Computed values

When CdHg5S4Te2 [P3m1, no. 156] (ε = +3% along [11-20], all other strain components zero) is calculated with HISS, the strain energy Es is 5.846 meV per atom and the uniaxial stress (+ tensile, − compressive) is 2.255 GPa.